When a (11-20)-oriented trigonal CuILuN surface in P3m1, #156 (t_film = 5.6 Å) is calculated with HSEsol, the E_vac − E_VBM is 4.48 eV. When a (010)-oriented orthorhombic GePbSSe surface in Pmn21, #31 (t_film = 11.5 Å) is calculated with PBE, the EA is 2.86 eV.